DFT results

SiCl₃ on Mo(110) by RPBE//rev-vdW-DF2 (remark: the same calculation in rev-vdW-DF2 missed its lab check; some starts fell apart, so it may be short-lived) → formation energy (against HCl(g), SiH4(g) and H2(g)) -3.19 eV
one added water molecule (whole or as two hydroxyls) in amorphous In-Ga oxide (In:Ga = 2:1), at a site beside a void where it rests at charge 0 as two hydroxyls, with O bonded to In at 2.16 Å, In at 2.20 Å, In at 2.46 Å, and O bonded to Ga at 2.07 Å, Ga at 2.09 Å, In at 2.38 Å, Fermi level at the conduction band minimum, against water vapour by HSE (remark: a learned potential made the glass; not checked against measurements, and a related check on crystals missed; without dispersion; one site in one model) → formation energy (charge 0) -1.30 eV
CH2C(C)CH adsorbed on Ru(0001) precovered with 3.9 CN per nm², 1.02 nm² cell by r2SCAN+rVV10//rev-vdW-DF2 (remark: the same calculation in rev-vdW-DF2 missed its lab check on clean surfaces) → formation energy (against CH4(g) and H2(g)) 4.98 eV, change in adsorption energy from the clean surface (positive if weaker) 0.68 eV
atomic oxygen on the cobalt/silicon-terminated (100) face of CoSi precovered with silicon at 13.7 atoms/nm², surface cell area 1.17 nm² by RPBE//rev-vdW-DF2 (remark: the same calculation in rev-vdW-DF2 missed its lab check on clean surfaces) → formation energy (against H2O(g) and H2(g)) -1.15 eV, change in adsorption energy from the clean surface (positive if weaker) -1.11 eV
CCHCHCHCHC on Rh(111) by r2SCAN+rVV10//rev-vdW-DF2 (remark: the same calculation in rev-vdW-DF2 missed its lab check; the slab's lower magnetic state isn't used) → formation energy (against CH4(g) and H2(g)) 6.00 eV
CH₃C(CH₃)N on Co(0001) by optB88-vdW//rev-vdW-DF2 (remark: the same calculation in rev-vdW-DF2 missed its lab check) → formation energy (against CH4(g), NH3(g) and H2(g)) 1.65 eV
single N₂ molecule in an interstitial position in amorphous InGaZnO₄ cooled from the melt at 270 K/ps, adjacent to a void, where the charge 0 state is an N₂ molecule with no metal bound to either N, Fermi energy at the conduction band edge, relative to gaseous N₂ by DD-PBE0 (remark: a learned potential made the glass; not checked against measurements; without dispersion; one site in one model) → formation energy (charge 0) 1.07 eV
H interstitial near Si₃N₄ on both polar faces of Al₀.₂₅Ga₀.₇₅N, 3.6 Å into the Al0.25Ga0.75N from interface 1, the metal face, (0001), of Al0.25Ga0.75N against Si3N4, bonded to 1 N at charge +1, bonded to 1 Al + 2 Ga at charge -1, Fermi level at the VBM of Al0.25Ga0.75N, against H2 molecules by r²SCAN (remark: one site in one model; not checked against measurements) → formation energy (charge +1) -0.36 eV
adsorbed CNH₂ on Si/Ti-terminated Ti₅Si₃(0001) by RPBE//rev-vdW-DF2 (remark: the same calculation in rev-vdW-DF2 missed its lab check; its magnetic state may differ from rev-vdW-DF2's; the program warned about an electronic state) → formation energy (against CH4(g), NH3(g) and H2(g)) 1.10 eV
SiH₃SiH₂SiH₂ adsorbate on a Si/Ti-terminated (131) slab of C54-type TiSi₂ (bulk axes a < b < c) by RPBE//rev-vdW-DF2 (remark: the same calculation in rev-vdW-DF2 missed its lab check; a bond is so stretched that an adsorbate may be little more than its pieces) → formation energy (against SiH4(g) and H2(g)) -1.04 eV
adsorbed Mo(NH)I₄ on β-phase Mo₂N(001) with a mixed Mo–N termination by optB88-vdW//rev-vdW-DF2 (remark: the same calculation in rev-vdW-DF2 missed its lab check; a pose with a barely broken bond is lower; close to its periodic image, so may depend on the cell's size; some starts fell apart, so it may be short-lived) → formation energy (against Mo(s), HI(g), NH3(g) and H2(g)) -7.79 eV
MoO(OH)Br₂/t-MoSi₂(112) (Si-terminated) by RPBE//rev-vdW-DF2 (remark: the same calculation in rev-vdW-DF2 missed its lab check; the surface itself rearranges) → formation energy (against Mo(s), HBr(g), H2O(g) and H2(g)) -2.51 eV
surface ring cyclo[CH(SiI₂)CHCHCHCH] on Si-terminated IrSi(011) (in the setting with b < a < c) by optB88-vdW//rev-vdW-DF2 (remark: the same calculation in rev-vdW-DF2 missed its lab check; some starts fell apart, so it may be short-lived) → formation energy (against HI(g), SiH4(g), CH4(g) and H2(g)) 1.26 eV
Ir(cyclo[C(CH2)CHCHCHCH])(chd) adsorbed on Ir(111), chd: 1,3-cyclohexadiene by optB88-vdW//rev-vdW-DF2 (remark: the same calculation in rev-vdW-DF2 missed its lab check) → formation energy (against Ir(s), CH4(g) and H2(g)) 10.17 eV
Si₄O₅N₂/Si(001) interface with a nearby nitrogen vacancy, 1.7 Å into the amorphous Si₄O₅N₂ from interface 1, site bonded to 3 Si, EF at the VBM of Si, vs. N₂ molecules by r²SCAN (remark: one site in one model; not checked against measurements) → formation energy (charge +1) 4.03 eV
substitutional N on the O site in amorphous In-Ga-O (In:Ga = 1:5), site: O, original coordination: 2 Ga (1.87, 1.94 Å) + 1 In (2.16 Å), Fermi level: CBM, reference states: ½N₂ and ½O₂ by DD-PBE0 (remark: a learned potential made the glass; not checked against measurements, and a related check on crystals missed; one site in one model) → formation energy (charge -1) 2.41 eV
interstitial H near the interface of HfO₂/SiO₂ on Si(001), 1.6 Å into the amorphous SiO2 from interface 1, the upper (001) face of Si against SiO2, bonded to 1 Si at charge +1, bonded to 1 Si at charge -1, Fermi level at the VBM of Si, against H2 molecules by r²SCAN (remark: one site in one model; probably a metastable form; not converged with the cell's size; not checked against measurements) → formation energy (charge +1) 0.87 eV
SiHCH₃* on mixed Ru/Si-terminated RuSi(110) (CsCl structure) by optB88-vdW//rev-vdW-DF2 (remark: the same calculation in rev-vdW-DF2 missed its lab check) → formation energy (against CH4(g), SiH4(g) and H2(g)) -0.53 eV
adsorbed Ta(NH)F₂ species on the N-terminated (101̄1) facet of ε-phase TaN by rev-vdW-DF2 (remark: this method missed its lab check) → formation energy (against Ta(s), HF(g), NH3(g) and H2(g)) -5.46 eV
MoH2Cp adsorbed on Si-terminated Mo3Si(110) by optB88-vdW//rev-vdW-DF2 (remark: the same calculation in rev-vdW-DF2 missed its lab check) → formation energy (against Mo(s), CH4(g) and H2(g)) 4.04 eV
peroxide-type STH defect (q = +2) in a-InGaZnO (In/Ga/Zn = 2/1/3), within a few Å of an O site at EV, initially d(O–Zn) = 1.93 Å and d(O–In) = 2.04, 2.07 Å, EF = EC, vs. pristine film by HSE (remark: a learned potential made the glass; not checked against measurements, and a related check on crystals missed; one site in one model) → formation energy (charge +2) 2.94 eV
SiICH₃ on Si-terminated NbSi₂(101̄2) by RPBE//rev-vdW-DF2 (remark: the same calculation in rev-vdW-DF2 missed its lab check; some starts fell apart, so it may be short-lived) → formation energy (against CH4(g), SiH4(g), HI(g) and H2(g)) -0.37 eV
SiFCH₃ on a NiSi(010) surface terminated by both Ni and Si atoms (indexed with b < a < c) by optB88-vdW//rev-vdW-DF2 (remark: the same calculation in rev-vdW-DF2 missed its lab check) → formation energy (against CH4(g), SiH4(g), HF(g) and H2(g)) -1.97 eV
Al(dmap)I adsorbed on Al-terminated θ-CuAl2(001), dmap: 1-dimethylamino-2-propoxide by rev-vdW-DF2 (remark: this method missed its lab check) → formation energy (against Al(s), CH4(g), H2O(g), NH3(g), HI(g) and H2(g)) 0.35 eV
CH₃N(CH₂)CHCHN(CH₃)CH₃ on Ni-terminated delta-Ni₂Si(100) (axes b < a < c) by r2SCAN+rVV10//rev-vdW-DF2 (remark: the same calculation in rev-vdW-DF2 missed its lab check) → formation energy (against CH4(g), NH3(g) and H2(g)) 5.45 eV
SiHOC(CF3)(CHC(CF3)(O)) adsorbed on Cu(111) by optB88-vdW//rev-vdW-DF2 (remark: the same calculation in rev-vdW-DF2 missed its lab check) → formation energy (against H2O(g), CH4(g), SiH4(g), HF(g) and H2(g)) 8.56 eV